BaSmCuS3 in Cmcm / DFT-HSE06 (remark: 4f levels left out) / calculated band gap 2.1 eV
Zr2Si2AsTe in P4mm / r2SCAN+rVV10 / calculated band gap 0.0 eV
CsGaI<sub>4</sub> (cesium gallium iodide) in I-42m, no. 121 / DD-r2SCANH with spin-orbit coupling / calculated band gap 4.8 eV
CaB<sub>2</sub>C<sub>4</sub> in Amm2, no. 38 / DFT-HSE06 / calculated band gap 0.3 eV
LiAlSnF<sub>6</sub> (lithium aluminum tin fluoride) in R3m, no. 160 / DFT-HSE06 / calculated band gap 5.9 eV
Ba2UO2Br2F4 in C2/m / DFT-HSE06 / calculated band gap 2.0 eV
Sb<sub>4</sub>O<sub>5</sub> in I-4m2, no. 119 / DFT-HSE06 / calculated band gap 3.0 eV
SO2Cl2 in Fdd2 / DFT-HSE06 / calculated band gap 5.5 eV